* α-cristobalite SiO2 (101) slab, NH2 coverage 4.9 nm⁻², etch step (*O)Si(OH)3 + H2O(g) → *OH + Si(OH)4(g) (H2O breaking the last Si-O back bond; once the site has reacted with 2 H2O), in-plane cell area of 1.63 nm²: r2SCAN+rVV10 (remark: this method missed its lab check on barriers; a lower path may exist; the surface is metastable, as it has a lower form) activation energy E_a with respect to the adsorbed reactant state 1.75 eV, TS energy relative to isolated reactants 1.00 eV, reverse barrier height measured from the adsorbed product state 1.69 eV